Calculated properties

crystal	system	method	remark	σ_peak (O K-edge absorption, 1st of 4 peaks) [Mb]	peak absorption cross section at the oxygen K edge (2nd peak out of 4) [Mb]	oxygen K-edge X-ray absorption cross section at peak 3 of 4 [Mb]	oxygen K-edge X-ray absorption cross section at peak 4 of 4 [Mb]
amorphous oxide of In and Zn in the atomic ratio 1:3	O atom (neighbours Zn at 1.87 Å (which has 3 O), Zn at 2.02 Å (4 O), Zn at 2.08 Å (4 O), In at 2.26 Å (5 O); 1.49 Å from the defect) at an O vacancy (charge +2; the missing O was bonded to 1 In and 3 Zn; nearest metals Zn at 2.1 Å, Zn at 2.1 Å, In at 2.5 Å, Zn at 2.8 Å and In at 3.3 Å), spectral broadening 1 eV, measured ZnO peak used as the energy calibration standard	r2SCAN with a full core hole	not checked against measurements; a learned potential made the glass	1.38	0.73	0.46	0.49